First-principles data

Mo1 O12 W3 (Im-3m) was studied in GGA-PBE (remark: doubtful: the cell and its end members may not have kept one structure), where its mixing energy relative to WO$_{3}$ and MoO$_{3}$ in the Pm-3m structure equals 1.186 meV per atom. Within GGA-PBE, MoW2O9 (P-3m1) (remark: doubtful: it includes the strain energy of another functional's geometry) is found to have a mixing energy relative to WO$_{3}$ and MoO$_{3}$ in the Pm-3m structure of 1.785 meV per atom.